Compound & Symmetry & Case & Theory & Result \\
\hline
IrRh2 & - & (001) film, about 11 Å thick & PBEsol & a-axis lattice constant 3.797 Å; b-axis length 3.797 Å; mean NN distance 2.639 Å; geometric thickness (center to center of the outermost atoms) 9.367 Å \\
Fe4Co3PtNi2 & No. 99 & - & PBEsol & a-axis lattice constant 2.836 Å; lattice constant c 14.15 Å; volumetric mass density 10.40 g/cm^3; mean NN distance 2.419 Å; minimum interatomic distance 2.362 Å \\